Computed values

A Cl substitutional in trigonal Te was studied in DD-RSH-CAM, where its d$_{min}$(Cl–Te), q = +1 equals 2.71 Å, its off-centre displacement of the Cl atom at charge +1 equals 0.71 Å, its d$_{min}$(Cl–Te), q = 0 equals 2.52 Å, its off-centre displacement of the Cl atom at charge 0 equals 0.65 Å, its d$_{min}$(Cl–Te), q = -1 equals 2.49 Å and its off-centre displacement of the Cl atom at charge -1 equals 0.78 Å.
Within r2SCAN+rVV10, Cl in an interstitial position in alpha-As$_{2}$Te$_{3}$ (remark: this charge state isn't settled) is found to have a d$_{min}$(Cl–Te), q = +1 of 2.48 Å and a d$_{min}$(Cl–Te), q = -1 of 2.98 Å.